First-principles data

When CsAgZrS3 (P21/m) is calculated with hybrid DFT (HSE06), the calculated Eg^dir is 1.77 eV and the calculated SOC-corrected band gap is 1.66 eV.